Simulation summary

formula & symmetry & case & theory & remark & result \\
\hline
CaF2-type Ga$_{2}$Pt & - & (110) surface plane, Ga2Pt termination above Ga2Pt & DFT-r2SCAN & - & out-of-plane displacement of outer platinum atoms (positive away from the slab centre) -0.09 angstrom; out-of-plane displacement of outer gallium atoms (positive away from the slab centre) -0.03 angstrom \\
GaAl3N4 & Pmn21 & N vacancy, site 4b at 0.24 0.66 0.38 & DFT-HSE06 & - & E(0/−) - E$_{VBM}$ 4.36 eV; E$_{CBM}$ - E(0/−) 0.60 eV \\
As$_{4}$BeSi$_{2}$Zn & I-4, tetragonal & (101) surface plane, half a plane of As termination above Be, from the bulk band edges & DFT-r2SCAN & - & electron affinity (EA) 3.88 eV \\
MnIr2Te6 & C2/m & (100) surface, ending in Te over Ir & DFT-r2SCAN & - & E$_{vac}$ − E$_{F}$ 4.84 eV \\
Zn2GaO2N & Cmc21 & C on N's site & r²SCAN with HSE06 band edges & - & emission FWHM at 300 K for hole capture in charge state -1 0.46 eV \\
Y$_{0.5}$Dy$_{1.5}$O$_{3}$ & Ia-3, cubic & random alloy & DFT-r2SCAN & - & average volume per atom 14.9 Å³/atom \\
CZr$_{3}$ & R-3m, rhombohedral & (10-11) surface plane, Zr termination above C & DFT-r2SCAN & - & E$_{vac}$ − E$_{F}$ 3.14 eV \\
CaO$_{4}$SiSr & P2$_{1}$/m, monoclinic & (010) surface plane, O termination above SrCaSiO$_{2}$, from the bulk band edges & DFT-HSE06 & - & IP 7.81 eV \\
CuF$_{6}$MgZn & P4$_{2}$nm, tetragonal & (101) surface plane, F termination above Zn, F and F, from the bulk band edges & DFT-r2SCAN & - & IP 6.78 eV \\
AlB2-type B$_{2}$Yb & - & (10-11) surface plane, B termination above Yb & DFT-r2SCAN & - & E$_{vac}$ − E$_{F}$ 2.98 eV \\
La2CuGaSe5 & Cmc21 & Ga on Cu's site & r²SCAN+rVV10 with HSE06 band edges & further charges may be stable & number of unpaired electrons per defect of charge +2 0.00; number of unpaired electrons per defect of charge +1 1; number of unpaired electrons per defect of charge 0 0.00 \\
ScRh2Al & Fm-3m & (111) surface, ending in half a plane of Sc over Rh & DFT-r2SCAN & - & out-of-plane displacement of outer scandium atoms (positive away from the slab centre) -0.13 angstrom \\